{"compound": "indium(III) nitride (InN)", "space_group": "P4₂/mnm, No. 136", "system": "-1.5% biaxial (001) strain at constant perpendicular cell length", "method": "AM05", "strain energy [meV atom⁻¹]": 6.376, "mean in-plane normal stress in the tension-positive convention [GPa]": -3.919}
{"compound": "Ru4CoAu4", "space_group": "I4/mmm", "system": "-3.6% biaxial strain in the (100) plane", "method": "r2SCAN", "N(E) within ~0.2 eV of EF [states/eV per atom]": 0.807, "spin polarization near EF [%]": -17.18, "max. atomic spin moment ms [μ_B]": 2.174}
{"compound": "Cr₂LuYO₈", "space_group": "I4̄m2, No. 119", "system": "without spin polarization", "method": "optB86b-vdW", "N(E) within ~0.4 eV of EF [states/eV per atom]": 0.787}
{"compound": "Ta₄Hf₃N₇", "space_group": "C2/m, No. 12", "method": "r2SCAN", "calculated band-gap energy [eV]": 0.0}
{"compound": "Ni2CuIn5", "space_group": "Imm2", "system": "at 4 GPa", "method": "r2SCAN", "distance from In to its farthest first-shell neighbor [Å]": 3.207, "volumetric strain [%]": -5.518}
{"compound": "KAg2TlSe2", "space_group": "P-3m1", "method": "PET-OMat-S (machine-learned potential)", "bulk elastic modulus [GPa]": 28}
{"compound": "Mn2FePb3", "space_group": "Cmmm", "method": "r2SCAN", "remark": "doubtful", "volume per atom [Å^3/atom]": 22}
{"compound": "LiScPb2O6", "space_group": "R3", "method": "vdW-DF", "remark": "doubtful", "directionally averaged hole effective mass (harmonic mean) [m0]": 2.885}
{"compound": "stibnite antimony sulfide", "system": "(100)-plane biaxial strain: -1.5%", "method": "rev-vdW-DF2", "directionally averaged hole effective mass (harmonic mean) [m0]": 0.850, "strain energy [meV atom⁻¹]": 3.144, "mean in-plane normal stress in the tension-positive convention [GPa]": -1.385}
{"compound": "ZnSbAs", "space_group": "P3m1, No. 156", "method": "HSE06", "calculated band-gap energy [eV]": 0.0}
{"compound": "A15 IrNb₃", "system": "(111)-plane biaxial strain: +2.4%", "method": "HSE06", "N(E) within ~0.2 eV of EF [states/eV per atom]": 0.299}
{"compound": "WZr₂Ge₆", "space_group": "C222, No. 21", "method": "r2SCAN+SOC", "N(E) within ~0.2 eV of EF [states/eV per atom]": 0.248}